Mn2ZnGa (space group Fm-3m, no. 225), substitutional Ni impurity at the Mn site, 1 out of 16 / LDA / DOS near E_F (about ±0.4 eV): 0.758 states/eV per atom / spin polarisation in the vicinity of the Fermi level: -51.15 % / total spin magnetic moment of the cell: 32.9 μB / max. atomic spin moment m_s: 2.417 μB
Pt4CuSe8 (space group R-3m, no. 166), substitutional S impurity at the Se site (3-fold site), 1 out of 16 / PBEsol / DOS near E_F (about ±0.4 eV): 0.260 states/eV per atom
Pd6AgBi (space group P4/mmm, no. 123), neutral N interstitial, supercell of 32 atoms / HSE06 (remark: doubtful: the average over energy may be far from the value at the Fermi level itself, and can even change the other way) / DOS near E_F (about ±0.4 eV): 0.355 states/eV per atom
VTaCSe2, substitutional Br impurity at the Se site (next to 3 Ta) in a sheet, 25% Br substitution / HSE06 / DOS near E_F (about ±0.4 eV): 0.233 states/eV per atom
Mo7CrN8 (space group P3m1, no. 156) / HSE12s / DOS near E_F (about ±0.4 eV): 0.276 states/eV per atom
HfTa2WC4 (space group R3m, no. 160), substitutional vanadium impurity at the Hf site (site 1 of 2), 25% V substitution / MS0 / DOS near E_F (about ±0.4 eV): 0.327 states/eV per atom
Pd7GaAs2Te2 (space group I4/mmm, no. 139), substitutional I impurity at the Te site, 1 out of 4 / HSE06 / DOS near E_F (about ±0.4 eV): 0.273 states/eV per atom
Si4C3Ge (space group Amm2, no. 38), neutral vacancy on the Si sublattice (next to 2 C), supercell of 32 atoms / vdW-DF-cx / DOS near E_F (about ±0.4 eV): 0.137 states/eV per atom
CaPd3Au2 (space group P6/mmm, no. 191), substitutional La impurity at the Ca site, 1 out of 6 / LDA / DOS near E_F (about ±0.4 eV): 0.559 states/eV per atom
CaPd7 (space group Fm-3m), neutral Pd vacancy (next to 2 Ca and 10 Pd), 32-atom cell / HSE06 / DOS near E_F (about ±0.4 eV): 0.810 states/eV per atom
FePt3 (space group P63/mmc, no. 194), neutral H interstitial, supercell of 24 atoms / HISS / DOS near E_F (about ±0.4 eV): 0.278 states/eV per atom / spin polarisation in the vicinity of the Fermi level: -44.33 % / total spin magnetic moment of the cell: 32.56 μB / max. atomic spin moment m_s: 3.913 μB
W2Pd3Pt3 (space group C222, no. 21) / HSE03 / DOS near E_F (about ±0.4 eV): 0.456 states/eV per atom
YScGa (space group Pnma, no. 62) / r2SCAN-L / DOS near E_F (about ±0.4 eV): 0.974 states/eV per atom
CuSn2SeS3 (space group R-3m, no. 166) / mBEEF / DOS near E_F (about ±0.4 eV): 0.373 states/eV per atom
MgLaGa2Al (space group I-4m2), neutral Mg vacancy, 25-atom cell / r2SCAN+D4+SOC / DOS near E_F (about ±0.4 eV): 0.369 states/eV per atom
Ti5Hf2C2N5 (space group C2/m, no. 12), neutral antisite Hf on the Ti sublattice (site 1 of 3), supercell of 42 atoms / HSE06 / DOS near E_F (about ±0.4 eV): 0.260 states/eV per atom